Simulation summary

r2SCAN+rVV10 run on NH2/NH-terminated a-Si3N4 (4.3 NH2 nm⁻², 4.3 NH nm⁻²), surface Si atom (bonded to 4 N; 3.6 Å below the adsorbate-free surface's top heavy atom) beside reacted CF3COOH (split into C2F3O2 (on Si) and H (on N)), θ = 0.86 nm⁻² (remark: one small patch, and a learned potential made the glass; the surface is metastable, as it has a lower form; other products may be lower) finished: shortest bond length Si-N = 1.72 Å, longest bond length Si-N = 1.77 Å